DD-r2SCANH with spin-orbit coupling run on Sr3TeS2 (C2/m) finished: calculated energy band gap = 3.4 eV
r²SCAN run on IrBe2 (Cmcm) finished: calculated energy band gap = 0.0 eV
HSE06 run on RbMgP (P63/mmc) finished: calculated energy band gap = 1.6 eV
HSE06 run on W3Te2S4 (Cm) finished: calculated energy band gap = 1.2 eV